When a neutral La vacancy in La2Cu3PtGe4 in P-4m2 (30-atom cell) is calculated with r²SCAN+D3(BJ), the density of states within about 0.4 eV of the Fermi level is 0.452 states/eV per atom.